First-principles data

When Zr2CuAg3Si4 in C222, orthorhombic is calculated with r2SCAN meta-GGA, the average DOS within approximately ±0.4 eV of the Fermi level is 0.280 states/eV per atom and the E_mix (ref. ZrCu2Si2 and ZrAg2Si2, both I4/mmm) is 23.10 meV/atom.
We ran r2SCAN meta-GGA on neutral v(Y) in YSc2S3 in P-3m1, trigonal (24-atom cell) and found that its average DOS within approximately ±0.4 eV of the Fermi level is 0.436 states/eV per atom.
When SrPbCuO3 in C2/c, monoclinic is calculated with HSE06 hybrid DFT, the average DOS within approximately ±0.4 eV of the Fermi level is 0.105 states/eV per atom.
When neutral v(Ta) in Hf2Ta2NbC5 in I4/mmm, tetragonal (50-atom cell) is calculated with MS-PBEl, the average DOS within approximately ±0.4 eV of the Fermi level is 0.234 states/eV per atom.